When Sr3Pb5O8 in I4mm is calculated with SevenNet-l3i5 (machine-learned potential), the softest optical mode frequency at q = 0 (negative if unstable) is 31.87 cm⁻¹. We ran MACE-MPA-0 (machine-learned potential) on CdZn2STe2 in C222 and found that its softest optical mode frequency at q = 0 (negative if unstable) is 27.06 cm⁻¹. When SrCuGe3 in I4mm is calculated with PET-OMAD-S (machine-learned potential), the softest optical mode frequency at q = 0 (negative if unstable) is 88.88 cm⁻¹. We ran HSE on SnZn3Ru4 in I4/mmm and found that its softest optical mode frequency at q = 0 (negative if unstable) is 70.74 cm⁻¹. When PbCd2 in Fm-3m (same cell size and shape as Mg2Pb) is calculated with LDA, the softest optical mode frequency at q = 0 (negative if unstable) is 87.80 cm⁻¹. We ran SevenNet-l3i5 (machine-learned potential) on RhSnF6 in R-3 and found that its softest optical mode frequency at q = 0 (negative if unstable) is 127.9 cm⁻¹. When Ga2Cu3Pd3 in Pmmm is calculated with PET-OMat-S (machine-learned potential), the softest optical mode frequency at q = 0 (negative if unstable) is 90.07 cm⁻¹. When BeHg2STe2 in I-4m2 is calculated with optPBE-vdW, the softest optical mode frequency at q = 0 (negative if unstable) is 18.41 cm⁻¹. We ran PET-OMat-S (machine-learned potential) on FePt2Ag in P4/mmm and found that its softest optical mode frequency at q = 0 (negative if unstable) is 75.21 cm⁻¹. We ran rVV10 on C2H4Sb4 in Cc and found that its softest optical mode frequency at q = 0 (negative if unstable) is 20.90 cm⁻¹. When Al4CuNi4Ir in Cm is calculated with PET-OMat-S (machine-learned potential), the softest optical mode frequency at q = 0 (negative if unstable) is 90.20 cm⁻¹. When InAlGa4N6 in R3 is calculated with PET-OMat-S+D3(BJ) (machine-learned potential), the softest optical mode frequency at q = 0 (negative if unstable) is 125.1 cm⁻¹. We ran PET-OMat-S (machine-learned potential) on Co2MgCaSi2 in P-3m1 and found that its softest optical mode frequency at q = 0 (negative if unstable) is 150.0 cm⁻¹. When PdErAs in F-43m is calculated with GGA-PBEsol, the softest optical mode frequency at q = 0 (negative if unstable) is 140.8 cm⁻¹. We ran PET-OMat-S (machine-learned potential) on Co7AuIn4 in P-6m2 and found that its softest optical mode frequency at q = 0 (negative if unstable) is -80.07 cm⁻¹. When CdNaI3 in R-3 is calculated with GGA-PBEsol, the softest optical mode frequency at q = 0 (negative if unstable) is 35.02 cm⁻¹, the average high-frequency dielectric constant is 4.585, the isotropically averaged refractive index n(λ → ∞) is 2.141 and the optical anisotropy Δn (ne − no) is -0.058. We ran MACE-MPA-0 (machine-learned potential) on Ir2Ti3Ta3 in R32 and found that its softest optical mode frequency at q = 0 (negative if unstable) is 72.75 cm⁻¹. We ran GGA-PBEsol on Ba2Ag2ZnO2Te2 in I4/mmm and found that its softest optical mode frequency at q = 0 (negative if unstable) is 48.50 cm⁻¹. When C26H12F6P2S4 in P-1 is calculated with r2SCAN+D3(BJ), the softest optical mode frequency at q = 0 (negative if unstable) is 17.49 cm⁻¹. We ran GGA-PBEsol on CdSrBa2Te4 in P2/m and found that its softest optical mode frequency at q = 0 (negative if unstable) is 11.18 cm⁻¹. We ran PET-OMAD-S (machine-learned potential) on VCu3S4 in I-42m and found that its softest optical mode frequency at q = 0 (negative if unstable) is 67.51 cm⁻¹. When PtCaP6 in C2/m is calculated with PET-OMat-S (machine-learned potential), the softest optical mode frequency at q = 0 (negative if unstable) is 50.22 cm⁻¹. We ran MACE-MPA-0 (machine-learned potential) on Ga2Cu3Ni3 in Pmmm and found that its softest optical mode frequency at q = 0 (negative if unstable) is 115.1 cm⁻¹. We ran MACE-MPA-0+D3(BJ) (machine-learned potential) on RuLaCa2O6 in P-1 (remark: doubtful) and found that its softest optical mode frequency at q = 0 (negative if unstable) is 79.10 cm⁻¹. We ran SevenNet-l3i5 (machine-learned potential) on Co6NiGe2Si2 in P3m1 and found that its softest optical mode frequency at q = 0 (negative if unstable) is 55.00 cm⁻¹. When Fe2CoPt in I4/mmm is calculated with EAM (force field), the softest optical mode frequency at q = 0 (negative if unstable) is 130.3 cm⁻¹. When KCs3O8 in C2 is calculated with r²SCAN, the softest optical mode frequency at q = 0 (negative if unstable) is 51.43 cm⁻¹. We ran PET-MAD-S 1.6 (machine-learned potential) on GaAg3Sr4 in Pmm2 and found that its softest optical mode frequency at q = 0 (negative if unstable) is 45.57 cm⁻¹. When LiPt3Sr2Sb4 in P-4m2 is calculated with PET-OMat-S (machine-learned potential), the softest optical mode frequency at q = 0 (negative if unstable) is 20.77 cm⁻¹. When Sc4Sb3Se in Cmmm is calculated with PET-OMAD-S (machine-learned potential), the softest optical mode frequency at q = 0 (negative if unstable) is 62.80 cm⁻¹. When PdNi5 in P-62m is calculated with EAM (force field), the softest optical mode frequency at q = 0 (negative if unstable) is 120.3 cm⁻¹. We ran PET-OMat-S (machine-learned potential) on MgScBi in P4/nmm and found that its softest optical mode frequency at q = 0 (negative if unstable) is 59.09 cm⁻¹.